Computed values

- surface decomposition of Ti(CH3)2* to Ti(CH2)(CH3)* + H* on the Al termination of Al3Ti(110): rev-vdW-DF2 (remark: the barrier may be too low, as DFT didn't follow the whole path) breaking C-H bond distance at the TS 1.67 Å, magnitude of the imaginary frequency at the transition state in the rigid-slab approximation 986 cm-1, Bader charge on the adsorbate in the transition state (net) -0.91 e, ZPE(TS) − ZPE(reactant state) -0.14 eV
- overall reaction MoCl4(g) + 12 SiHCl3(g) = MoSi2(s) + 10 SiCl4(g) + 6 H2(g): RPBE//rev-vdW-DF2 (remark: this method missed its lab check, putting depositions too far uphill) electronic contribution to the reaction energy -2.52 eV, Gibbs free energy of reaction at 200 °C and 1 bar partial pressure of each gas -3.10 eV, Gibbs free energy of reaction at 300 °C and 1 bar partial pressure of each gas -3.18 eV, Gibbs free energy of reaction at 400 °C and 1 bar partial pressure of each gas -3.26 eV
- 3C-GaP, nickel in an interstitial position: DFT (r2SCAN) QTAIM charge of the Ni atom with the defect in the +1 charge state 0.19 e, QTAIM charge of the Ni atom with the defect in the 0 charge state 0.03 e
- missing O atom with H added, near the boundary of amorphous Al2O3 on amorphous InGaZnO4, 0.7 Å deep in a-InGaZnO4, measured from interface 2: hybrid DFT (HSE06) (remark: one site in one model; one charge is only metastable; the glass itself may hold the carrier; the passivant doesn't stay bonded at the defect; an unsure charge correction; this method missed its lab check) thermodynamic charge-state transition energy (+3/+1) measured from the valence band top of amorphous InGaZnO4 2.80 eV
- a-Al2O3 (7.2 OH/nm²), reaction O-H* + MoF6 → O-MoF5* + HF at a full inhibitor layer of bis(dimethylamino)dimethylsilane (bound by SiMe2(NMe2)2 + H* → SiC4H12N* + C2H7N; 1.8 per nm²), less one molecule per cell,, supercell area of 1.11 nm²: HSE06-D3(BJ)//r2SCAN+rVV10 (remark: not checked against measurements; one patch of a glass that a learned potential made; the slab has a lower form) TS energy relative to separated reactants -0.52 eV, ΔE‡ (from the adsorbed state) 0.55 eV, inhibitor-induced shift in transition-state energy (inhibited minus uninhibited surface, each at its best site) 0.74 eV, energy change of reaction from isolated reactants to adsorbed products -1.91 eV, reaction energy between isolated reactants and isolated products -1.27 eV
- β-Si3N4 (P63/m), interstitial Au, charge -2, spin 1/2, about Cs symmetry, nucleus: Si with 4 N at 1.68 to 1.74 Å, 5.54 Å from the atom with the most spin: r2SCAN on HSE06 geometries (remark: this charge is never the stable one; the isotropic part lacks core polarization) ²⁹Si a_iso -22.1 MHz, ²⁹Si dipolar hyperfine coupling T (A∥ = a_iso + 2T) -1.12 MHz
- Ru(CH3C(CH)C(CH2)CH3)(CO)3(ads) → Ru(CO)3(ads) + CH3C(CH)C(CH2)CH3(ads) on Ru(10-15): r2SCAN+rVV10//rev-vdW-DF2 (remark: this method puts whole depositions too far uphill) reaction energy with each species adsorbed separately -0.18 eV
- Pca2₁ ZrO2 with Y on 3.12% and Ta on 3.12% of the cation sites, σ = 0, single SQS configuration, Zr30YTaO64: DFT (r2SCAN) average clamped static dielectric constant 26.1, κ along the long axis a (static, fixed strain) 22.0, clamped static relative permittivity along b 28.4, ε33^S (static, polar axis c) 27.8
- Ta3N5 with an amorphous structure, reaction Ta-N + H2O → Ta-OH + H-N of one molecule with one Ta-N bond, local geometry of one bond selected for a low transition state: length 2.06 Å, Ta–N–Ta angles involving it 103° and 119°, 6 N nearest neighbours at the attacked Ta, 3 Ta at the leaving N: r2SCAN+rVV10 (remark: not checked against measurements; a learned potential made the glass; other bonds change too; the search is unsure in glasses with a metal) energy of the pre-reaction complex relative to the gas-phase molecule and the bare glass -0.65 eV
- gaseous CH3Si(O)(CH3)OCH3: ωB97M-V//ωB97X-D3(BJ) (remark: not checked against measurements) adiabatic IE with rearrangement upon ionization 5.98 eV
- c-Si, substitutional bromine: r2SCAN with HSE06 band edges (remark: a charge may not be stable; such peaks were too low in GaN) PL peak position for radiative electron capture by the +2 charge state 0.85 eV
- SiO2(101) (α-cristobalite, 4.9 Si-H/nm²), reaction Si-H* + HfCl4 → Si-Cl* + HfHCl3, 1.63 nm² supercell, gas pressure 10 Pa: transition-state theory on ωB97M-V//r2SCAN+rVV10 (remark: r2SCAN+rVV10 missed its lab check on sticking probabilities) Arrhenius Ea of the reaction from the adsorbed state at 250 °C 1.01 eV, log10(k/s⁻¹) from the adsorbed state at 250 °C 1.9, log10 of the backward rate constant (s⁻¹) at 250 °C 9.8, log10 of the fraction of impinging molecules that react at 250 °C -11.0
- the gas-phase reaction WF6 → WF5 + F: a collision-limit estimate on ωB97M-V//PBE0-D3(BJ) (remark: not checked against measurements; may be wrong, to judge by measurements) log10 of the upper-bound first-order rate constant (s⁻¹) in the high-pressure limit at 200 °C -33.5, log10 of the upper-bound first-order rate constant (s⁻¹) in the high-pressure limit at 300 °C -24.4, log10 of the upper-bound first-order rate constant (s⁻¹) in the high-pressure limit at 400 °C -18.0
- cluster of 4 W atoms on Al(111): r2SCAN+rVV10 (remark: this method missed its lab check; reactions weren't searched for, so a lower one may exist) relative energy of the surface-bond-cleaving geometry versus the lowest-lying intact geometry -4.39 eV
- Ru atom dissolved interstitially in amorphous La2Si2O7, charge state +3, averaged over the lowest-energy site in each cell: DFT (r2SCAN) (remark: this method missed its lab check; a learned potential made the glass) distance from Ru to its nearest neighbor 1.95 Å
- the gas-phase ion-pair formation e⁻ + Rh(SiH3)(CO)2 → Rh(SiH3)(CO)⁻ + CO⁺ + e⁻: PBE0-D3(BJ)//ωB97X-D3(BJ) (remark: not checked against measurements) minimum energy thermochemically required for the reaction at 0 K 14.24 eV